Calculated properties

YSc2Ni3 in P4/mmm, (110) surface plane, film thickness 4.5 Å by DFT-PBEsol -> specific surface energy 1.2 J/m²
Ir6Zn5Ge in Cmmm, (010) surface plane, film thickness 19.1 Å by HSEsol (remark: doubtful: it includes the strain energy of another functional's geometry) -> specific surface energy 2.2 J/m²
Cu2O in Cmcm, (100) surface plane, film thickness 5.5 Å by vdW-DF3-opt2 (remark: doubtful: it includes the strain energy of another functional's geometry) -> specific surface energy 1.1 J/m²
CaZnSbH in R-3m, (11-20) surface plane, film thickness 4.3 Å by TM (remark: doubtful: it includes the strain energy of another functional's geometry) -> specific surface energy 0.5 J/m²